Computed values

- La6BiAs2S3 (space group C2/m): r2SCAN+rVV10 absorption of a small sphere in water (400 to 700 nm) 11 μm²/μm³, absorption of a small sphere in water (700 to 1350 nm) 18 μm²/μm³